Simulation summary

At the DFT (PBEsol) level, Co5 Ga1 Mo1 Rh1 (Pmmm) shows a mixing enthalpy with respect to P4/mmm MoRh6Ga and P4/mmm MoCo6Ga of 20.45 meV/atom, a Poisson's ratio from the Hill-averaged bulk and shear moduli of 0.284, an aggregate compressional wave velocity VP of 6.508 km/s, an aggregate shear-wave velocity VS of 3.575 km/s and a Debye temperature ΘD from the average sound velocity of 526.7 K.